DFT results

crystal	symmetry	case	theory	remark	result
clean RuAl(110) slab	-	surface Ru atom (bonded to H, 6 Al and 4 Ru; level with the adsorbate-free surface's top heavy atom; one of 2 alike) beside reacted GeH4 (split into GeH2 (on Ru) and 2 × H (on Ru)), surface coverage 1.00 nm⁻²	r2SCAN+rVV10	other products may be lower	bond length Ru-H 1.86 Å; shortest bond length Ru-Al 2.56 Å; longest bond length Ru-Al 2.61 Å; shortest bond length Ru-Ru 2.94 Å; longest bond length Ru-Ru 3.01 Å
unsupported (001) nanosheet comprising 6 cationic layers of m-HfO2 (P21/c)	-	2×1 cell, bare, doped with 2 Gd for Hf and 1 O vacancy per 53 Å² cell, dopants in the second cation layer	r2SCAN on r2SCAN+rVV10 geometries	not checked against measurements; includes a move of the O vacancy to the surface	solution energy (taking up bixbyite Gd2O3 and giving off monoclinic HfO2) 0.412 eV per Gd; change on doping in the vacuum-level step (face near the dopants minus far face) -1.11 eV
bare Si(100) slab with p(2×2) dimer buckling	-	surface Si atom (bonded to 3 Si, and to Sn of the adsorbate; 0.3 Å below the adsorbate-free surface's top heavy atom) beside reacted SnCl4 (split into Cl2Sn (on Si) and 2 × Cl (on Si)), surface coverage 0.85 nm⁻²	r2SCAN ΔSCF on r2SCAN+rVV10 geometries	its lab check passed, but had no case like this; other products may be lower	core-level Si 2p3/2 binding energy (from the vacuum level of the adsorbate-free surface, calibrated to one measured line) 104.38 eV; core-level Si 2p3/2 binding-energy shift (relative to the substrate's own line) 0.13 eV; initial-state part of the Si 2p3/2 shift (relative to the substrate's own line) 0.20 eV; final-state (screening) part of the Si 2p3/2 shift (relative to the substrate's own line) -0.07 eV
La5B2N6	C2/m	r2SCAN structure, axes b < c < a	r2SCAN meta-GGA	-	mean Fermi velocity 4.92 ×10⁵ m/s
an N dangling bond (backed by three Al) near the interface of Al2O3 on Al0.25Ga0.75N(0001)	-	1.1 Å into the Al0.25Ga0.75N from interface 2, the N face, (000-1), of Al0.25Ga0.75N against Al2O3, total charge +1, reaction: among the atoms of N-H + H on an anion, a step that breaks N-H, Al-O and O-H and forms N-H and O-H	r2SCAN meta-GGA	one path at one site in one model; not checked against measurements	energy of the initial state relative to the neutral dangling bond alone, H2 in the gas and a hole at the valence edge of Al0.25Ga0.75N -4.38 eV; energy of the final state relative to the neutral dangling bond alone, H2 in the gas and a hole at the valence edge of Al0.25Ga0.75N -3.45 eV
zinc-blende InAs	F-43m	Si_In center, charge state +1, free-carrier scattering neglected, defect concentration 1 × 10²⁰ cm⁻³	r2SCAN + T-matrix and Boltzmann transport	this method missed its lab check on dopants that give free carriers; the defect's scattering is probably a little low; the host's gap nearly or wholly closes in this functional	mean phonon-defect scattering rate from the force-constant change alone (0.5 THz) 0.028 ns⁻¹; mean phonon-defect scattering rate from the force-constant change alone (1 THz) 1.0 ns⁻¹; mean phonon-defect scattering rate from the force-constant change alone (1.5 THz) 18 ns⁻¹; mean phonon-defect scattering rate from the force-constant change alone (2 THz) 53 ns⁻¹
unsupported (100) nanosheet comprising 6 cationic layers of m-Hf0.5Zr0.5O2 (P21/c)	-	Hf/Zr in alternate layers, double-sided adsorption, 1 H2O per side, cell area 27 Å²	HSE06 on r2SCAN+rVV10 geometries	this method missed its lab check; sensitive to the arrangement of H; the k-mesh can miss a band edge	ionisation energy (from the bulk band edge, mean of both faces) 7.67 eV
gaseous TeCl(OiPr)⁺	-	doublet, cation of: chloro(isopropoxo)tellurium	ωB97X-D3(BJ)	the ion is at best metastable	zero-point energy 2.716 eV
H scission step AlH2(N(CH3)3)* → AlH(N(CH3)3)* + H* on the (110) facet of Mo	-	-	r2SCAN+rVV10//rev-vdW-DF2	this method puts whole depositions too far uphill	reaction energy (each species adsorbed separately) -0.22 eV
α-Al2O3	R-3c	C_Al–H_i center, charge +2, C1 symmetry, atom: the defect's H, with 1 O as neighbours	r2SCAN meta-GGA	may depend on the cell's size and k-points	distance H···O (to the nearest acceptor that the O-H faces) 1.63 Å; distance O···O (to the nearest acceptor that the O-H faces) 2.64 Å; angle O-H···O (to the nearest acceptor that the O-H faces) 173 degrees
chd adsorbed on Al-terminated γ-TiAl(110)	-	chd: 1,3-cyclohexadiene	optB88-vdW//rev-vdW-DF2	the same calculation in rev-vdW-DF2 missed its lab check on binding energies	harmonic free energy of adsorption at 10 Pa (200 °C) 0.49 eV; harmonic free energy of adsorption at 10 Pa (300 °C) 0.73 eV; harmonic free energy of adsorption at 10 Pa (400 °C) 0.96 eV
Si(GeH3)(OH)2-GeH3 + NH4⁺/F⁻ (aqueous Si–Ge cleavage, SiGe cluster model)	-	microsolvated by 3 additional H2O, c(preassociated etchant) = 1 mol/L, associative path	ωB97M-V/C-PCM//B3LYP-D4	this method missed its lab check	Gibbs energy of the product complex relative to the separated reactants (25 °C) -75.5 kJ/mol
gas-phase dissociative ionization e⁻ + In(Me-amd) → In + Me-amd⁺ (rearranged) + 2 e⁻	-	Me-amd: N,N'-dimethylacetamidinato	CCSD(T)//ωB97X-D3(BJ)	not checked against measurements	thermochemical threshold energy at 0 K 11.54 eV
otherwise clean Si(001) 2×1 surface with one C atom in the nearest equivalent outermost-layer site not bonded to the site	-	reaction SiH2* → SiH* + H* (decomposition of an adsorbed fragment; the group's H moves to a surface Si atom that is two bonds from its site) bridging the two atoms of one dimer (Si and Si), 2.36 nm² surface cell	r2SCAN+rVV10	-	H-Si distance at the transition state (a bond that the reaction forms) 1.66 Å; Si-H distance at the transition state (a bond that the reaction breaks) 2.11 Å; lower bound on the transition state's imaginary frequency 808 cm-1
gas-phase dissociation MoO(OMe)2 → Mo(OMe)2 + O	-	-	CCSD(T)//ωB97X-D3(BJ)	not checked against measurements; some of this molecule's thresholds have a large triples correction; a ground state's spin is unsure	bond dissociation energy at 0 K 6.94 eV
reaction Al(N(CH3)2)(EtCp)* → Al(N(CH3)2)* + (EtCp)* on Al/Ir-terminated IrAl(110)	-	-	harmonic transition-state theory on rev-vdW-DF2	this method missed its lab check on barriers	log10 of the forward rate constant in s⁻¹ (200 °C) 9.1; log10 of the forward rate constant in s⁻¹ (300 °C) 9.9; log10 of the forward rate constant in s⁻¹ (400 °C) 10.4; log10 of the backward rate constant in s⁻¹ (300 °C, per site at unit coverages) 8.2